compound & space group & theory & remark & result \\
\hline
Sn$_{2}$ZnF$_{6}$ & Immm & DFT (PBEsol) & doubtful & hole mass (harmonic mean over directions) 3.475 m_e \\
Hg$_{2}$BiBr & P3m1 & PET-OMAD-S (machine-learned potential) & - & volume 31.3 Å³ per atom \\
HfPtS$_{2}$Se$_{2}$ & Pm & DFT (LDA) & - & electron effective mass 0.49 electron masses \\
ordered HgS$_{0.5}$Te$_{0.5}$ & R3m & DFT (PBEsol) & - & density 7.776 g/cm³; mean distance to the nearest neighbour 2.615 Å; lattice constant a 4.384 Å; lattice constant c 21.59 Å; mean distance from the Hg site to its 4 nearest neighbours 2.695 Å \\